When a surface Cu atom (bonded to 9 Cu, and to Al of the adsorbate; level with the adsorbate-free surface's top heavy atom; one of 2 alike) beside intact adsorbed AlMe2F on bare Cu(111) (coverage 1.14 per nm²) is calculated with RPBE ΔSCF on r2SCAN+rVV10 geometries (remark: its lab check passed, but had no case like this), the Cu 2p3/2 core-electron binding energy (CEBE) from E<sub>F</sub> on a scale anchored to one measured line is 932.73 eV and the Cu 2p3/2 core-level shift with respect to the substrate line is -0.09 eV.
We ran r2SCAN+rVV10 on rev-vdW-DF2 geometries on an ordered monolayer of the alkene C14H12 (Si-H* + R-CH=CH2 → Si-CH2CH2R*, R = biphenyl-4-yl) on (2×1) phase of H on Si(100) with all dimers doubly occupied (one H per dimer atom) (3.38 molecules per nm², 2 per cell) (remark: this kind of calculation missed its lab check; such changes were mostly too negative) and found that its coating-induced work function change Δφ from the vacuum level shift under flat-band conditions is -0.56 eV.
We ran r2SCAN+rVV10 on a single W adatom on Ru(0001) with Mn in a quarter of its top layer (remark: not checked against measurements; the added element's arrangement is assumed) and found that its surface migration energy by the hopping mechanism, easiest direction is 1.433 eV.
When wurtzite GaN co-doped with Zn (16.7% of cation sites) and Hf (16.7% of cation sites) ((0001) film at 0% biaxial strain, one quasi-random Ga32Zn8Hf8N48 cell, single domain) is calculated with LDA (remark: not checked against measurements), the piezoelectric stress coefficient e<sub>33</sub> is 1.73 C/m², the piezoelectric stress coefficient e<sub>31</sub> is -0.54 C/m², the piezoelectric stress coefficient e<sub>15</sub> is -0.29 C/m² and the e<sub>31</sub>,eff of a substrate-clamped thin film is -1.31 C/m².